At the TPSS level, NbRu₃Si₂ (P4/mmm) shows a density of states within about 0.2 eV of the Fermi level of 0.527 states/eV per atom.
At the r2SCAN meta-GGA level, AgAl₄ (R3̄m) shows a density of states within about 0.2 eV of the Fermi level of 0.324 states/eV per atom.
According to HSE06 hybrid DFT, BaAu₂Al₃ (P6/mmm) has a density of states within about 0.2 eV of the Fermi level of 0.312 states/eV per atom.
At the WC level, ScZrCu2Ga2 (P-6m2) (on the lattice of YZrCu2Ga2) shows a density of states within about 0.2 eV of the Fermi level of 0.777 states/eV per atom.
According to r2SCAN meta-GGA, Ba₂P (I4₁/amd) has a density of states within about 0.2 eV of the Fermi level of 0.674 states/eV per atom, a Drude plasma energy (mean over directions) of 2.004 eV, a Drude plasma energy (in the basal plane) of 2.126 eV, a Drude plasma energy (along c) of 1.734 eV, a resistivity times mean free path, ρλ (mean over directions) of 42.33 10⁻¹⁶ Ω m² and a resistivity times mean free path, ρλ (in the basal plane) of 37.87 10⁻¹⁶ Ω m².
At the rev-vdW-DF2 level, Zr₅TaAu₂ (P4̄m2) shows a density of states within about 0.2 eV of the Fermi level of 0.903 states/eV per atom.
At the revTPSS level, CaYB₄ (P6/mmm) shows a density of states within about 0.2 eV of the Fermi level of 0.259 states/eV per atom.
According to GGA-PBEsol, ScHfMo₄ (F4̄3m) (at 2.5 GPa) has a density of states within about 0.2 eV of the Fermi level of 0.724 states/eV per atom.
According to DFT-LDA, Y₂Ga₃Al₃ (Pmmm) has a density of states within about 0.2 eV of the Fermi level of 0.367 states/eV per atom.
According to DFT-LDA, YAgZnAl₂ (I4mm) has a density of states within about 0.2 eV of the Fermi level of 0.415 states/eV per atom.
At the v2-sregTM level, CoAuIn₃ (P3m1) (at 6 GPa) shows a density of states within about 0.2 eV of the Fermi level of 0.333 states/eV per atom.
At the r2SCAN meta-GGA level, Mg₂Pd₃Sb (P3̄m1) (+2.4% biaxial strain in the (0001) plane) shows a density of states within about 0.2 eV of the Fermi level of 0.334 states/eV per atom and a mean in-plane stress, positive in tension of 4.638 GPa.
At the PBEsol+SOC level, CoPdNi4 (P3m1) shows a density of states within about 0.2 eV of the Fermi level of 1.421 states/eV per atom, a largest spin moment on one atom of 1.732 μB and a largest orbital moment on one atom, in size of 0.075 μB.
According to WC, Mg₂Rh₄GaSi (P4/mmm) has a density of states within about 0.2 eV of the Fermi level of 0.185 states/eV per atom.
At the DFT-LDA level, rock-salt scandium monoselenide (Fm3̄m) (+1.5% biaxial strain in the (110) plane, other dimensions held) shows a density of states within about 0.2 eV of the Fermi level of 0.587 states/eV per atom, a mean Fermi velocity of 6.696 10⁵ m/s, an energy relative to the unstrained cell of 6.038 meV/atom and a mean in-plane stress, positive in tension of 3.221 GPa.
According to GGA-PBEsol, MgLaCuAu (R3m) has a density of states within about 0.2 eV of the Fermi level of 0.668 states/eV per atom, a mean Fermi velocity of 4.876 10⁵ m/s, a shear modulus (Hill average) of 27.37 GPa, a Young's modulus (Hill average) of 72.52 GPa, an elastic constant C11 of 115.8 GPa and an elastic constant C12 of 57.56 GPa.
According to r2SCAN meta-GGA, TiTa₃Si₂ (Fmm2) has a density of states within about 0.2 eV of the Fermi level of 0.570 states/eV per atom.
According to WC, Mg₃AgAl₃Ge₂ (P6̄2m) has a density of states within about 0.2 eV of the Fermi level of 0.310 states/eV per atom.
At the TPSS level, W₂Al (P6₃/mmc) shows a density of states within about 0.2 eV of the Fermi level of 0.692 states/eV per atom.
According to HSE06 hybrid DFT, Cd₂Ni₃Si (R3̄m) has a density of states within about 0.2 eV of the Fermi level of 0.243 states/eV per atom.
At the rVV10 level, CdZnTe2 (P3m1) shows a density of states within about 0.2 eV of the Fermi level of 0.291 states/eV per atom.
According to DFT-LDA, Cu3Au-type NbIr₃ (at 2 GPa) has a density of states within about 0.2 eV of the Fermi level of 0.403 states/eV per atom and a mean Fermi velocity of 6.038 10⁵ m/s.
At the GGA-PBEsol level, ZnZr (P4/nmm) shows a density of states within about 0.2 eV of the Fermi level of 0.690 states/eV per atom, a mean Fermi velocity of 3.781 10⁵ m/s, a Drude plasma energy (mean over directions) of 4.657 eV, a Drude plasma energy (in the basal plane) of 5.119 eV, a resistivity times mean free path, ρλ (mean over directions) of 11.16 10⁻¹⁶ Ω m² and a resistivity times mean free path, ρλ (in the basal plane) of 8.893 10⁻¹⁶ Ω m².
According to MGGAC, BiCuO₄ (Cmmm) (+0.5% biaxial strain in the (001) plane) has a density of states within about 0.2 eV of the Fermi level of 0.393 states/eV per atom.